Computed values

Within DFT-r2SCAN, a (1 0 0) slab of ZrO2 [P42/nmc] (tetragonal structure, 18.0 Å slab, relaxed in the 1×1 cell, cut between atomic planes 1.80 Å apart, with Zr and O outermost on both sides) (remark: may depend on the slab's thickness; may be a surface state) is found to have a depth of the highest filled level below the vacuum level of 5.85 eV.